Computed values

- aqueous [Ge(HPO4)(H2PO4)(OH)3(H2O)]²⁻, octahedral, singlet, ligand bound by 2 phosphoryl O, protonated at phosphoryl O ×3; ligand, in any protonation state: phosphate: B3LYP-D4/C-PCM with 12 explicit outer waters mean bond length from Ge to the ligand's phosphoryl O 1.913 Å, mean bond length from Ge to hydroxide 1.870 Å, mean bond length from Ge to water 2.030 Å, number of hydrogen bonds donated to the outer waters 3, number of hydrogen bonds accepted from the outer waters 12